| crystal | symmetry | case | method | remark | result |
|---|---|---|---|---|---|
| Zn2SnO4 | P4122, No. 91 | Pd interstitial | r²SCAN | - | distance from the Pd atom to its nearest neighbour, O (charge +4) 2.02 Å; distance from the Pd atom to its nearest neighbour, O (charge +3) 2.05 Å; distance from the Pd atom to its nearest neighbour, O (charge +1) 2.00 Å; distance from the Pd atom to its nearest neighbour, O (charge 0) 2.00 Å |
| InGaZnO4 | - | knocked-on oxygen atom, layered, Ga/Zn-ordered, axes b < a < c, PKA bonded to 1 Ga and 3 In, 182-atom supercell, 0 K, recoil ~3° off [100], 62° from the closest bond direction, impact parameter 0.9 Å to the In atom 3.9 Å ahead | r²SCAN molecular dynamics | this method missed its lab check in oxides; may be off, as a trajectory didn't conserve energy well; may depend on the k-points and the cell's size; from the kinematics of one head-on collision with a free atom | minimum Xe ion energy to give the threshold recoil (for any lasting damage) 35.4 eV; minimum electron energy to give the threshold recoil (for any lasting damage) 91.7 keV |
| hydroxylated α-cristobalite SiO2(101) (single silanols, 4.9 OH/nm²) | - | O atom (in C10H10LaO3; bonded to 2 O) of the adsorbed product of the step O-La(C5H5)2* + O3 → O-La(C5H5)(C5H5O3)* (earlier: LaCp3 binds at O-H and loses Cp as CpH), areal coverage of 0.61 per square nanometer | HSE06 ΔSCF on r²SCAN+rVV10 geometries | not checked against measurements; the product may have lower forms; less sure, as electrons probably drifted into a level that the hole pulls down | core-level O 1s binding-energy shift (relative to O bonded to 2 O in gaseous O3) -7.84 eV |
| 2H-AlN | - | H–Zr defect pair (H_i–Zr_Al), charge +1, spin 1/2, about Cs symmetry, nucleus: N with 3 Al at 1.90 to 1.92 Å and 1 Zr at 2.09 Å, 2.19 Å from the atom with the most spin | r²SCAN on HSE06 geometries | this charge is never the stable one; in a test radical the isotropic part was over 25% off the all-electron value | isotropic ¹⁴N hyperfine coupling a 8.02 MHz; axial ¹⁴N hyperfine coupling b (A∥ = a + 2b) 2.98 MHz |